Simulation summary

We ran r2SCAN on the (100) face of SrAgNiAs₂ (I4̄m2, #119) (thickness t = 8.5 Å) (remark: doubtful: it includes the strain energy of another functional's geometry) and found that its surface energy per unit area is 0.7 J m⁻². We ran AM05 on the (110) face of Nb₄Ta₂C₃ (C2/m, #12) (thickness t = 9.2 Å) (remark: doubtful: it includes the strain energy of another functional's geometry) and found that its surface energy per unit area is 3.6 J m⁻².